First-principles data

- hexagonal Sc3PdPt2Ga3 (#189): r2SCAN G 46.6 GPa, Young's modulus E 125 GPa, Poisson's ratio ν 0.34, mass density 9.04 g/cm^3, bulk modulus B 125 GPa, universal anisotropy index (5G_V/GR + KV/KR − 6) 1.3
- monoclinic Cs2Pu2HfSe6 (#12): HSE06 computed minimum direct band gap 2.15 eV